compound & space group & case & method & remark & result \\
\hline
VOSe & Cmmm & -2.4% uniaxial strain along [100] & GGA-PBEsol & - & V/N 13.7 A^3/atom \\
InGa$_{2}$As$_{3}$ & Imm2, no. 44 & +4.5% uniaxial strain parallel to [001] & GFN1-xTB (tight binding) & without LO-TO splitting & highest-frequency Γ mode without LO–TO splitting 246 cm-1 \\
Al$_{6}$N$_{5}$P & Cm, no. 8 & - & GGA-PBEsol & - & volumetric mass density 3.094 g/cc; mean nearest-neighbour distance 1.925 angstrom; unit cell dimension a 16.94 angstrom; b lattice parameter 3.222 angstrom; cell parameter along the c axis 5.172 angstrom; interaxial angle β in the conventional cell 90.45 degrees \\
Cr$_{3}$Co$_{3}$Ge$_{2}$ & P-6m2, no. 187 & - & GGA-PBE & - & enthalpy of formation 0.00 eV/atom \\
MnNiMo$_{2}$O$_{8}$ & C2/m, no. 12 & - & PBE+U & - & magnetic moment per atom 0.58 μ_B/atom \\
ordered SnS$_{0.5}$Se$_{0.5}$ & R-3m, no. 166 & (11-20) biaxial strain, ε = -1% & GGA-PBEsol & - & lowest q = 0 optical phonon frequency ν$_{opt}$ (minus sign if imaginary) 32.48 cm-1 \\
RbWAs$_{2}$F & P4/mmm, no. 123 & - & PET-MAD-S 1.6 (machine-learned potential) & - & enthalpy of formation -0.59 eV/atom \\
merenskyite (PdTe$_{2}$) & - & - & GGA-PBEsol & - & near-Fermi-level density of states (DOS, window half-width ≈ 0.2 eV) 0.479 states/eV per atom; mean Fermi speed 6.689 10⁵ m/s \\
RbLuPI & R3m, no. 160 & under an applied pressure of 4 GPa & GGA-PBE & - & conduction-band effective mass 0.72 m_e \\
HfWCSi & R3m, no. 160 & (0001) biaxial strain, ε = +1.6% & GGA-PBEsol & - & near-Fermi-level density of states (DOS, window half-width ≈ 0.2 eV) 0.300 states/eV per atom; mean Fermi speed 3.736 10⁵ m/s; E(ε) − E(0) 4.878 meV per atom; average in-plane normal stress (+ tensile, − compressive) 3.644 GPa \\
SnPb$_{2}$S$_{3}$ & Immm, no. 71 & (001) biaxial strain, ε = +3% & GGA-PBEsol & - & maximum first-shell Pb–neighbour separation r$_{max}$ 3.013 angstrom; strain component in the direction normal to (001) -2.197 % \\
Hf$_{3}$TiAl$_{2}$C$_{2}$ & P3m1, no. 156 & - & PET-MAD-S 1.6 (machine-learned potential) & - & V/N 15.8 A^3/atom \\